Computed values

[DD-PBE0 on HSE06 geometries] monoclinic ZrO2 [P2_1/c, no. 14], complex formed by a Hf substitutional on Zr and a Cl substitutional on O, charge 0, spin 1/2, on the O site with 3 Zr at a mean 2.09 Å, about C1 symmetry, nucleus: Zr with 7 O at 2.06 to 2.29 Å, 5.58 Å from the atom with the most spin (remark: not checked against measurements): CQ(⁹¹Zr) = -25.9 MHz